DFT results

compound	case	functional	remark	Cu–H bond length [Å]	smallest bond length d(Cu–Cu) [Å]	maximum Cu–Cu bond length [Å]	interatomic distance of the Cu-Sb bond (substrate to adsorbate) [Å]
bare Cu(111) surface	surface Cu atom (bonded to H and 9 Cu, and to Sb of the adsorbate; 0.1 Å above the adsorbate-free surface's top heavy atom; one of 2 alike) beside reacted SbH3 (split into H2Sb (on Cu) and H (on Cu)), θ = 1.14 nm⁻²	r2SCAN+rVV10	other products may be lower	1.71	2.49	2.62	2.71